Calculated properties

Mg-Co-Ga compound MgCo4Ga3 (P4/mmm) / DFT (PBEsol) / enthalpy of formation -0.27 eV per atom
InAl5N5Sb (P3m1) / HSE06 hybrid DFT (remark: doubtful: it includes the strain energy of another functional's geometry) / enthalpy of formation -1.18 eV per atom
LiTlTiF6 (lithium thallium titanium fluoride) (P312), +3% biaxial strain in the (0001) plane, other dimensions held / DD-r2SCANH / theoretical Eg (direct) 7.769 eV
La3SnO2 (lanthanum tin oxide) (I4/mmm) / r2SCAN meta-GGA / atomic volume 23.7 Å^3/atom